Calculated properties

Q: What does ωB97X-D3(BJ) give for the product complex of the gas-phase reaction Mo(N(CH3)2)4 + Si(NH2)4 → Mo(N(CH3)2)3(NH2) + Si(NH2)3(N(CH3)2) (singlet; second reactant: a molecular model of an amino group; surface modeled: silicon nitride) (remark: spin-contaminated)?
A: The entropy at 298 K and 1 bar relative to the separated reactants is -172.8 J/(mol K), the Mo-N distance (additional bond between the two reactants) is 2.49 Å, the Mo-N Mayer bond order (additional bond between the two reactants) is 0.28 and the total Hirshfeld charge on the first reactant's atoms is 0.01 e.

Q: What does r²SCAN with a full core hole give for an O atom (neighbours Zn at 1.97 Å (which has 4 O), Zn at 2.03 Å (5 O), In at 2.21 Å (6 O), In at 2.22 Å (6 O); 3.74 Å from the defect) at an O vacancy (charge +2; the missing O was bonded to 3 In; nearest metals In at 2.1 Å, In at 2.3 Å, In at 2.9 Å, Zn at 2.9 Å and Zn at 3.1 Å) in a-In-Zn-O (cation ratio In:Zn = 1:5) (broadening width 1 eV, energies corrected to reproduce the experimental peak in ZnO) (remark: such values missed their lab check; a learned potential made the glass; includes a lasting rearrangement of the glass)?
A: The onset of the O K-edge absorption (where the cross-section reaches 0.25 Mb) is 531.59 eV, the centroid of the O K-edge absorption (over 528 to 548 eV) is 538.41 eV, the peak energy of the O K-edge absorption (1st of 3 peaks) is 533.7 eV, the peak energy of the O K-edge absorption (2nd of 3 peaks) is 537.0 eV and the peak energy of the O K-edge absorption (3rd of 3 peaks) is 539.1 eV.

Task: estimate the HISS result for oxygen vacancy (V_O) close to the interface between amorphous HfO₂ and amorphous In₃GaZn₂O₈ (2.8 Å into the amorphous In3GaZn2O8 from interface 2, total charge +2, reaction: H in the O vacancy + H on a nearby anion → the vacancy + H2) (remark: one path at one site in one model; the vacancy has moved by the end; the reactants have a lower arrangement; not checked against measurements).
Answer: reaction energy (final less initial state) 0.56 eV

Task: estimate the r²SCAN result for a pair made of substitutional beryllium and substitutional sulfur in cubic diamond (carbon) (most stable configuration of each charge state) (remark: one charge would lose its carrier to a band).
Answer: transition level above valence band (0/-1) 4.36 eV, pressure coefficient of the transition level's height above the valence band (0/-1) 7 meV/GPa and pressure coefficient of the transition level's depth below the conduction band (0/-1) -2 meV/GPa

Task: estimate the binary-encounter-Bethe (BEB) theory on G0W0 levels//ωB97X-D3(BJ) result for gaseous Nb(NEt2) (name: (diethylamido)niobium) (remark: not checked against measurements).
Answer: total electron-impact ionization cross section at 50 eV 22.1 Å², total electron-impact ionization cross section at 70 eV 22.6 Å², total electron-impact ionization cross section at 100 eV 21.5 Å², total electron-impact ionization cross section at 200 eV 16.6 Å², total electron-impact ionization cross section at 500 eV 9.55 Å² and total electron-impact ionization cross section at 1000 eV 5.74 Å²

Task: estimate the HSE06-D3(BJ)//r²SCAN+rVV10 result for the reaction O-AlMe(OiPr)* + H2O → O-AlMe(OH)* + iPrOH (co-reactant's ligand exchange; following O-H* + AlMe2(OiPr) → O-AlMe(OiPr)* + CH4; the grafted Al is bonded to one O and one OH of the surface) on α-cristobalite SiO2(101) with 4.9 single silanols per nm² (1.63 nm² cell) (remark: not checked against measurements).
Answer: reaction energy (from the separated reactants to the separated products) 0.54 eV, reaction energy (from the separated reactants to the separated products, at the best site found) 0.18 eV, reaction energy (from the separated reactants to the adsorbed products, before desorption) -0.76 eV and desorption energy of the gaseous product 1.30 eV

Task: estimate the B3LYP-D4/C-PCM with 12 explicit outer waters result for the aqueous [Fe(C₂H₃O₂)₂(H₂O)₄] complex (octahedral, quintet, ligand bound by 2 carboxyl O; ligand, in any protonation state: acetate).
Answer: mean bond length from Fe to the ligand's carboxyl O 2.128 Å, mean bond length from Fe to water 2.192 Å, number of hydrogen bonds donated to the outer waters 6 and number of hydrogen bonds accepted from the outer waters 6

Task: estimate the HISS result for Al on Si's site next to Sn on Si's site in diamond cubic Si (Fd-3m) (net spin 1 μB at charge 0 and 0 μB at charge -1) (remark: the pair isn't bound at some charges; such values missed their lab check).
Answer: relaxation energy (charge 0, from the geometry of charge -1) 0.15 eV, Huang Rhys factor (charge 0, from the geometry of charge -1) 6.4, effective phonon energy (charge 0, along the 0/-1 configuration coordinate) 24 meV, relaxation energy (charge -1, from the geometry of charge 0) 0.20 eV, Huang Rhys factor (charge -1, from the geometry of charge 0) 6.8 and effective phonon energy (charge -1, along the 0/-1 configuration coordinate) 29 meV

Task: estimate the HSE06 result for V_O defect in amorphous In-La oxide, In/La = 5/1 (site-averaged, EF at the CBM, relative to ½O₂) (remark: a learned potential made the glass; not checked against measurements).
Answer: formation energy (charge +2) 2.88 eV

Q: What does G0W0@ωB97X-D3(BJ)//ωB97X-D3(BJ) give for gaseous As(O)H (name: hydridooxoarsenic)?
A: The binding energy of occupied level 1 (counted from the highest, with levels of like energy grouped) is 10.2 eV, the binding energy of occupied level 2 (counted from the highest, with levels of like energy grouped) is 12.4 eV, the binding energy of occupied level 3 (counted from the highest, with levels of like energy grouped) is 12.7 eV, the binding energy of occupied level 4 (counted from the highest, with levels of like energy grouped) is 14.0 eV and the binding energy of occupied level 5 (counted from the highest, with levels of like energy grouped) is 19.4 eV.

Q: What does r²SCAN+rVV10//rev-vdW-DF2 give for the reaction CH3OH* → CH3* + OH* on Ir(211) precovered with 1.6 (MeCp) per nm² (supercell area of 1.82 nm²) (remark: the same calculation in rev-vdW-DF2 missed its lab check on clean surfaces' barriers; a lower path, on which other bonds change too, may exist)?
A: The activation barrier from the adsorbed reactant is 1.54 eV, the reverse activation barrier from the separately adsorbed products is 2.88 eV and the energy of the transition state relative to the gas-phase reactant is 0.57 eV.

Task: estimate the r²SCAN result for potassium at the aluminum position in wurtzite aluminium nitride (No. 186) (M_tot = 0 μ_B at q = 0, M_tot = 1 μ_B at q = -1) (remark: the spin is unsure; may be a broken-symmetry spin state; such values missed their lab check).
Answer: relaxation energy (charge 0, from the geometry of charge -1) 0.52 eV, Huang Rhys factor (charge 0, from the geometry of charge -1) 11, effective phonon energy (charge 0, along the 0/-1 configuration coordinate) 36 meV, relaxation energy (charge -1, from the geometry of charge 0) 0.56 eV, Huang Rhys factor (charge -1, from the geometry of charge 0) 11 and effective phonon energy (charge -1, along the 0/-1 configuration coordinate) 38 meV

Task: estimate the HSE06-D3(BJ) on r²SCAN+rVV10 geometries result for a bilayer of boron phosphide on WSSe (Se-W-S from the bottom) midway between AbA Bc and AbA Ca stacking (bottom-up stacking notation, uppercase anions, strained into a commensurate 1×1 cell) (remark: not checked against measurements; sensitive to the layer spacing, which this method didn't relax).
Answer: energy relative to AbA Bc stacking 35.10 meV per unit cell

Task: estimate the r²SCAN result for an O atom (of a hydroxyl; neighbours Ga at 2.04 Å (which has 5 O), Zn at 2.08 Å (4 O); H at 0.979 Å; 0.98 Å from the defect) at interstitial H (charge +1; as a hydroxyl; nearest metals Ga at 2.4 Å, Zn at 2.5 Å, Zn at 2.6 Å, Zn at 2.8 Å and Ga at 2.9 Å) in amorphous Ga-Zn oxide (Ga:Zn = 1:2) (remark: not checked against measurements; a learned potential made the glass; includes a lasting rearrangement of the glass; without the cell's charged background, about 0.2 eV higher per unit of positive charge; with the core hole its sign may differ).
Answer: initial-state O 1s binding-energy shift (relative to its element's mean in the defect-free film) 0.44 eV and initial-state O 1s binding-energy shift (relative to the same atom without the defect) 0.43 eV

Q: What does r²SCAN-D4/SMD//B3LYP-D4 give for the silicon nitride wet-etch step in which H2O cleaves the Si-N bond of the model cluster Si(OH)₃-NHSiH₃ in aqueous solution (1 extra explicit H2O, pure water, associative mechanism) (remark: this method missed its lab check; ωB97M-V's Si-N barriers are far below those from measured etch rates)?
A: The Gibbs energy barrier at 25 °C (largest rise from the reactants or any minimum reached first) is 80.8 kJ/mol and the log10 of the Eyring rate per bond in s⁻¹ (25 °C, in pure water) is -1.4.

Task: estimate the HSE06 ΔSCF on r²SCAN+rVV10 geometries result for a surface Ti atom (bonded to 5 O, and to O of the adsorbate; 1.3 Å below the adsorbate-free surface's top heavy atom; one of 2 alike) beside reacted hexafluoroacetylacetone (enol) (split into C5HF6O2 (on Ti) and H (on O)) on bare rutile TiO2(110) (coverage 0.87 per nm²) (remark: its lab check passed, but had no case like this; its calibration, in a metal, may not carry over; other products may be lower; less sure, as electrons probably drifted into a level that the hole pulls down; less sure for a transition metal in a compound).
Answer: core-level Ti 2p3/2 binding energy (from the vacuum level of the adsorbate-free surface, calibrated to one measured line) 464.33 eV

Q: What does r²SCAN+rVV10 give for the band of the symmetric N-H stretch of hydrogen-bonded NH2 bonded to Si (one mode per cell) at the reacting site after the step N-H* + RuCp2 → N-Ru(C5H5)* + CpH on β-Si3N4(0001) with 6.0 NH2 and 6.0 NH per nm² (1.5 nm² cell) (remark: the product may have lower forms)?
A: The mean length of the stretching bonds is 1.014 Å, the Cartesian force constant between the bond's two atoms (along the bond) is 40.3 eV/Å² and the hydrogen-bond length from H to C is 2.39 Å.

Task: estimate the RPBE//rev-vdW-DF2 result for the reaction Al(CH3)2(Cp)* → Al(CH3)(Cp)* + CH3* on Al-terminated NiAl(100) (remark: an adsorbate's ring lies on the surface, and has nearly left its metal).
Answer: activation barrier from the adsorbed reactant 0.50 eV

Task: estimate the r²SCAN result for a Ga atom (bonded to 5 O at 1.89 to 2.00 Å) in a-Ga-Zn-O (cation ratio Ga:Zn = 5:1) (defect-free, melt-quenched sample 6) (remark: such values missed their lab check; a learned potential made the glass).
Answer: quadrupole coupling C_Q of ⁷¹Ga 12.1 MHz and field-gradient asymmetry η 0.52

Q: What does B3LYP-D4/C-PCM give for the intermediate in the aqueous cleavage of the Al-O bond of Al(OH)2(H2O)-OAl(OH)2(H2O) (a cluster model of Al2O3) by Cl⁻ (3 further explicit waters, etchant at 1 mol/L, a path on which the metal first binds the new group; at this point: with the bond whole and a new group other than water on the metal)?
A: The Al-Cl distance (new bond) is 2.440 Å and the angle between the new bond and the bond to the leaving group is 86 degrees.

Task: estimate the LAK on r²SCAN geometries result for an In atom (bonded to 5 O and 1 H; to 5 O without the defect; 1.95 Å from the defect) at interstitial H (charge -1; as H on metal; nearest metals Ga at 1.7 Å, In at 1.9 Å, In at 2.4 Å, Ga at 2.9 Å and Ga at 3.4 Å) in amorphous In-Ga oxide (In:Ga = 1:2) (remark: such values missed their lab check, which had only other elements; a learned potential made the glass; usually not the lowest form at this charge).
Answer: quadrupole coupling C_Q of ¹¹⁵In -145 MHz

Task: estimate the DD-r²SCAN result for a pair made of silicon at the gallium position and a vacancy on the gallium sublattice in cubic gallium(III) phosphide (most stable configuration of each charge state) (remark: the spin is unsure; not checked against measurements).
Answer: relaxation volume (charge 0) -12.1 Å³, slope of the formation energy with tensile biaxial strain in the (001) plane (charge 0, minimum over orientations) 38 meV/%, slope of the formation energy with tensile biaxial strain in the (001) plane (charge 0, maximum over orientations) 99 meV/%, slope of the formation energy with tensile strain under uniaxial stress along [110] (charge 0, minimum over orientations) -13 meV/% and slope of the formation energy with tensile strain under uniaxial stress along [110] (charge 0, maximum over orientations) 60 meV/%

Task: estimate the HSE06 result for a pair made of tantalum at the hafnium position and hydrogen in an interstitial position in polar orthorhombic hafnium dioxide (No. 29) (charge -1, spin 1/2, about C1 symmetry, nucleus: O with 3 Hf at 2.05 to 2.14 Å and 1 Ta at 2.73 Å, 2.73 Å from the atom with the most spin) (remark: the electron may be partly the host's own).
Answer: principal ¹⁷O hyperfine value (smallest in size) -8.90 MHz, principal ¹⁷O hyperfine value (middle in size) -8.94 MHz, principal ¹⁷O hyperfine value (largest in size) -11.7 MHz and core-polarization part of the isotropic ¹⁷O hyperfine coupling 0.28 MHz

Task: estimate the PW6B95-D3(BJ)//ωB97X-D3(BJ) result for the gas-phase ligand exchange VOCl3 + AlI3 → VOCl2I + AlClI2 (remark: not checked against measurements).
Answer: reaction enthalpy at 298 K -9.8 kJ/mol

Q: What does RPBE//rev-vdW-DF2 give for the reaction Si2Cl6* → SiCl2SiCl3* + Cl* on Ni/Si-terminated NiSi(111) precovered with 1.9 Me-amd per nm² (1.54 nm² cell, Me-amd: N,N'-dimethylacetamidinate) (remark: the search may have missed a lower arrangement of the layer; the clean surface's cell may differ in width)?
A: The energy of the transition state less that on the clean surface, both relative to the gas is 0.22 eV.

Q: What does PW6B95-D3(BJ)//ωB97X-D3(BJ) give for the product-side complex in the gas-phase protolytic ligand exchange Rh(OH)₂F₄ + H₂O → Rh(OH)₃F₃ + HF (spin-3/2 state) (remark: not checked against measurements)?
A: The enthalpy at 298 K relative to the separated reactants is -53.1 kJ/mol.

Q: What does r²SCAN give for cleavage along a (100) plane doped with Te at Mo sites in molybdenum (No. 229) (2.52 Te atoms/nm² (1 per 4 primitive surface cells), charge-neutral supercell, cleaved between atomic layers 1.58 Å apart) (remark: not checked against measurements; r2SCAN probably overstates the clean faces' magnetism)?
A: The change in the rigid work of separation per Te atom (from the pure crystal's) is -3.57 eV, the peak traction (in rigid separation) is 34.9 GPa and the relative change in the peak traction (from the pure crystal's) is -18.5 %.

Task: estimate the ωB97M-V/C-PCM//B3LYP-D4 result for the aqueous cleavage of the Si-O bond of SiF3-OSi(OSiH3)3 (a cluster model of SiO2) by water (helped by H3PO4) (3 further explicit waters, etchant at 1 mol/L, an alternative to the lowest path found, associative path) (remark: this method missed its lab check; rough, as a constrained structure stands in for a saddle).
Answer: Gibbs energy barrier at 25 °C (largest rise from the reactants or any minimum reached first) 57.3 kJ/mol

Q: What does DD-PBE0 on HSE06 geometries give for a pair made of calcium at the gallium position and germanium at the gallium position in wurtzite gallium(III) nitride (charge +1, spin 1/2, about C1 symmetry, nucleus: Ca with 4 N at 2.19 to 2.27 Å, part of the defect, 2.25 Å from the atom with the most spin)?
A: The quadrupole coupling eQVzz/h of ⁴³Ca is -2.80 MHz and the net spin on the atom (in its Voronoi cell) is 0.041 electrons.

Task: estimate the r²SCAN+rVV10 result for the reaction SiH2Cl* → SiH2* + Cl* (decomposition of an adsorbed fragment; the group's Cl moves to a surface Ge atom that is three or more bonds from its site, and its Si atom bonds to a surface Ge atom that is two bonds from its site) at the two atoms of one dimer (Ge-SiH2Cl and Sn-Cl) on otherwise clean Ge(001)-2×1 (2.56 nm² cell) (remark: not checked against measurements; a state with two lone dangling bonds may have a lower, spin-polarized form; other bonds change too; the reference surface relaxed to a lower form).
Answer: reaction energy 0.56 eV

Task: estimate the DD-PBE0 on HSE06 geometries result for a pair made of fluorine at the oxygen position and fluorine at the oxygen position in hafnon (hafnium orthosilicate) (charge +1, spin 1/2, about C2 symmetry, nucleus: O with 1 Si at 1.63 Å and 2 Hf at 2.13 to 2.31 Å, 3.22 Å from the atom with the most spin, mean of 2 alike) (remark: this charge is never the stable one; the sign means little, as η is near 1).
Answer: quadrupole coupling eQVzz/h of ¹⁷O -3.04 MHz

Task: estimate the B2GP-PLYP-D3(BJ)//ωB97X-D3(BJ) result for the gas-phase dissociative electron attachment e⁻ + Cr(CO)5(SMe2) → Cr(CO)4(SMe2)⁻ + CO (remark: not checked against measurements; spin-contaminated).
Answer: thermochemical threshold energy at 0 K 0.87 eV